gaseous BCl2(NSi2H6)⁺, doublet, cation of: dichloro(disilylamino)borane by ωB97X-D3(BJ) → Hirshfeld charge on B 0.22 e, q_Hirshfeld per Cl atom 0.07 e, Hirshfeld charge on the disilylamido ligand 0.65 e, Hirshfeld N_α − N_β for the B atom 0.03, Hirshfeld atomic spin population of each Cl 0.05, Hirshfeld spin population on the disilylamido ligand 0.87